HfVO4 (P4/mmm, no. 123), at 6 GPa
functional: PBE
density of states within about 0.2 eV of the Fermi level: 0.278 states/eV per atom
spin polarisation near the Fermi level: 100 %
largest spin moment on one atom: 1.223 μB

In8P3As5 (Pm)
functional: PET-OMat-S+D3(BJ) (machine-learned potential)
bulk modulus: 57 GPa

ReIrCu2N6 (R-3, no. 148), at 12 GPa
functional: PET-OMat-S (machine-learned potential)
volume: 10 Å³ per atom

Nb2Se5 (I4/mmm, no. 139), at 2 GPa
functional: GFN1-xTB (tight binding)
remark: doubtful: it relaxed to a cell whose proportions differ from the given one's by over 8%
density of states within about 0.2 eV of the Fermi level: 0.873 states/eV per atom